First-principles data

atomic chlorine (one atom) on free-standing pristine ML 1H-WSe<sub>2</sub>; r²SCAN+rVV10 (remark: bonds of the sheet break open; new bonds form within the sheet; the atom probably desorbs more easily than it passes); zero-point-energy correction to the through-sheet barrier measured from the adsorption minimum: 0.02 eV